Calculated properties

| Crystal | System | Theory | Remark | Free-surface minus interface segregation energy per solute atom (Rice-Wang, negative = embrittling), with the most stable site on either fracture surface [eV] | Segregation-induced change in ideal work of fracture per unit area, solute at its most stable site on either fracture surface [J/m^2] |
|---|---|---|---|---|---|
| Ti at the Σ11 symmetric tilt grain boundary of bcc Mo with boundary plane (332) and tilt axis [1$\bar{1}$0] | one solute atom per 0.93 nm² | DFT (r2SCAN) | only its sign was checked against measurements | -0.25 | -0.04 |